DFT results

r²SCAN predicts that Hf2CuGa5 [P4/mmm] has a net magnetic moment μ of 0.00 μB/atom.
r²SCAN gives GaScHo [#62] (remark: 4f moments left out) a net magnetic moment μ of 0.36 μB/atom.
vdW-DF-cx predicts that Na2PdC2 [P-3m1] has a net magnetic moment μ of 0.00 μB/atom.
r²SCAN predicts that NiFeB₂ [#109] has a net magnetic moment μ of 0.00 μB/atom.
r²SCAN predicts that Pt₅Ca [#191] has a net magnetic moment μ of 0.00 μB/atom.
r²SCAN+U predicts that Al₄FeLiO₈ [#216] has a net magnetic moment μ of 0.00 μB/atom.
r²SCAN+rVV10 gives chalcopyrite zinc tin nitride a net magnetic moment μ of 0.00 μB/atom.
r²SCAN predicts that WC [Fm-3m] has a net magnetic moment μ of 0.00 μB/atom.
r²SCAN predicts that Gd2BiO2 [I4/mmm] has a net magnetic moment μ of 0.00 μB/atom.
HSE06+D3 predicts that KCdInAs2 [Pnma] has a net magnetic moment μ of 0.00 μB/atom.
HSE06+D3 predicts that MgSb₂I₂ [#166] has a net magnetic moment μ of 0.00 μB/atom.
r²SCAN+rVV10 predicts that SnZrSi₂Se₆ [#149] has a net magnetic moment μ of 0.00 μB/atom.
HSE06 gives CuSrBSe₃ [#4] a net magnetic moment μ of 0.00 μB/atom.
HSE06 predicts that Pt₄SrAs₆ [#148] has a net magnetic moment μ of 0.00 μB/atom.
r²SCAN gives BaAu11Sn [C2/m] a net magnetic moment μ of 0.00 μB/atom.
r²SCAN+rVV10 gives In₂AgNaSe₄ [#10] a net magnetic moment μ of 0.00 μB/atom.
r²SCAN+rVV10 gives Cd₂Cs₂Te₃ [#87] a net magnetic moment μ of 0.00 μB/atom.
r²SCAN gives Re₃W₆Ti [#129] a net magnetic moment μ of 0.00 μB/atom.
r²SCAN+rVV10 gives aluminum sulfide [#36] a net magnetic moment μ of 0.00 μB/atom.
r²SCAN predicts that hafnium monosilicide [#63] has a net magnetic moment μ of 0.00 μB/atom.
r²SCAN+U gives orthoferrite SmFeO₃ (remark: 4f moments left out) a net magnetic moment μ of 0.00 μB/atom. As measured, it has a saturation moment per atom of 0.0082 μB (orthoferrite, in a saturating field, weak ferromagnetic moment of canted antiferromagnet).
r²SCAN+U gives VNbO₅ [#5] a net magnetic moment μ of 0.00 μB/atom.
r²SCAN gives MoRe3 [P63/mmc] a net magnetic moment μ of 0.00 μB/atom.
PBEsol predicts that Cu₃Ge₁₅O₂₆ [#6] has a net magnetic moment μ of 0.00 μB/atom.
r²SCAN predicts that Lu₂PtB₃C₃Bi [#146] has a net magnetic moment μ of 0.00 μB/atom.
r²SCAN predicts that NbSn₂AlO₆ [#146] has a net magnetic moment μ of 0.00 μB/atom.
r²SCAN predicts that Pt₂SiS₂ [#60] has a net magnetic moment μ of 0.00 μB/atom.
r²SCAN predicts that Sc₄Ca₆Li₂O₁₁ [#166] (remark: the magnetic order is undecided) has a net magnetic moment μ of 0.04 μB/atom.
r²SCAN+rVV10 gives ZrIn₂Se₃ [#11] a net magnetic moment μ of 0.00 μB/atom.
LDA predicts that Na2BaGaAlO2N2 [P2/m] has a net magnetic moment μ of 0.00 μB/atom.
revTPSS predicts that Ru₃Zr₂SiTe [#160] has a net magnetic moment μ of 0.00 μB/atom.
r²SCAN+rVV10 gives Ni₂TeS₃ [#164] a net magnetic moment μ of 0.00 μB/atom.